C (space group Fd-3m), Zn on C's site by DD-RSH-CAM → emission linewidth at 300 K for hole capture by the -2 charge state 0.31 eV
amorphous indium zinc oxide with an atomic In:Zn ratio of 5:1, In atom (bonded to 5 O at 2.08 to 2.28 Å) (the higher in coupling of 2 such), sample 1, generated by quenching, no defect introduced by LAK on r2SCAN geometries (remark: such values missed their lab check, which had only other elements; a learned potential made the glass) → C_Q(¹¹⁵In) 220 MHz
amorphous SiBCN containing 8 atomic percent hydrogen (modeled as Si$_{28}$B$_{24}$N$_{54}$C$_8$H$_{10}$), reaction B-N + H2 → B-H + H-N of one molecule with one B-N bond, at one 1.44 Å bond picked for a low product, with the attacked B bonded to 2 N and 1 C, and the leaving N to 1 H and 2 B at angles of 104° and 114° to the bond by PBE0-D3(BJ) on r2SCAN+rVV10 geometries (remark: not checked against measurements; the glass is a bond-switching model; this glass's gap and easiest reactions may be those of defects) → relative energy ΔE of the reactant complex (free gas + empty glass = 0) 0.00 eV
amorphous phase of In-Ga-Zn-O with 2:1:2 cation stoichiometry, O atom (neighbours In at 2.08 Å (which has 5 O), In at 2.11 Å (5 O), In at 2.11 Å (6 O)), sample 2, generated by quenching, no defect introduced by r2SCAN (remark: not checked against measurements; a learned potential made the glass) → initial-state chemical shift of the O 1s binding energy from its mean in the defect-free film -0.56 eV
a free-standing (001) film of 6 cation layers cut from polar orthorhombic (Pca21) ZrO2, polar axis c, with 1 × (Cl⁻ added on the positive face and H⁺ added on the negative face) per 27 Å² cell by r2SCAN+rVV10 (remark: not checked against measurements) → percent change in the distance between cation planes 1 and 2 with respect to the bulk (counting from the positively polarized surface) -6.6 %, percent change in the distance between cation planes 2 and 3 with respect to the bulk (counting from the positively polarized surface) -1.3 %, percent change in the distance between cation planes 3 and 4 with respect to the bulk (counting from the positively polarized surface) -0.8 %, percent change in the distance between cation planes 4 and 5 with respect to the bulk (counting from the positively polarized surface) 0.3 %, percent change in the distance between cation planes 5 and 6 with respect to the bulk (counting from the positively polarized surface) -1.3 %
ALD surface step Si$_2$H$_6$* + Cl* → SiH$_3$SiH$_2$* + HCl* on Rh(111) with 6.0 nm⁻² of preadsorbed Cl, supercell area of 1.01 nm² by RPBE//rev-vdW-DF2 (remark: it may split as it lands; the path may rise further; only an estimate, as no saddle converged) → E$_{act}$ vs. separately adsorbed reactants 0.79 eV
the gas-phase dissociative ionization e⁻ + SiH3(iBu) → SiH3⁺ + iBu + 2 e⁻ by r2SCAN-D4//ωB97X-D3(BJ) (remark: not checked against measurements) → thermochemical threshold at 0 K 11.61 eV
gas-phase dissociation Pt(MeCp)Me2 → Pt(MeCp)Me + CH3 by PBE0-D3(BJ)//ωB97X-D3(BJ) (remark: not checked against measurements; a ground state's spin is unsure) → bond dissociation energy at 0 K 2.54 eV
hexagonal La$_2$O$_3$, Pd$_{i}$ by HSE06 (remark: a lower state may be missing; this method missed its lab check on levels) → zero-phonon line energy E$_{ZPL}$ for capture of an electron by the defect with charge +1 2.69 eV, Franck-Condon shift d$_{FC}$ for capture of an electron by a center of charge +1 1.40 eV, peak photon energy emitted if electron capture by the +1 charge state is radiative 1.28 eV, 300 K emission peak width (FWHM) for capture of a CBM electron by the +1 charge state 0.72 eV
initially bare amorphous InGaZnO4, after replacing 7.7 O per nm² by 2 Cl each, removal of one surface atom as InCl3(g), 1.16 nm² cell by rev-vdW-DF2//r2SCAN+rVV10 (remark: not checked against measurements; a rebuilt layer, which a real surface needn't reach; an upper bound; one patch of a glass that a learned potential made) → lowest removal energy found among the sites, with any ligands supplied by the surface 1.15 eV
a-SiO$_2$ functionalized with OH at 4.1 groups/nm², C atom (in a molecule with no bond to the surface; bonded to 3 H and Si; one of 3 alike) of intact adsorbed trimethyl(pyrrolidino)silane, surface coverage 0.69 nm⁻² by r2SCAN+rVV10 (remark: one small patch, and a learned potential made the glass; the surface is metastable, as it has a lower form; at best metastable, as a reacted form is lower) → carbon–hydrogen bond length 1.09 angstrom, carbon–silicon bond length 1.87 angstrom, height above the topmost non-hydrogen atom of the adsorbate-free surface 3.4 angstrom
gas-phase reaction Rh(EtCp)(CO)2 + H2 → RhH(CO)2 + EtCpH by PBE0-D3(BJ) → modulus of the imaginary harmonic frequency of the transition structure 1129 1/cm, TS H-H distance (bond cleaved) 1.085 angstrom, TS Rh-C bond distance (cleaving bond) 2.861 angstrom, d$_{TS}$(C-H), forming bond 1.442 angstrom, d$_{TS}$(Rh-H), forming bond 1.676 angstrom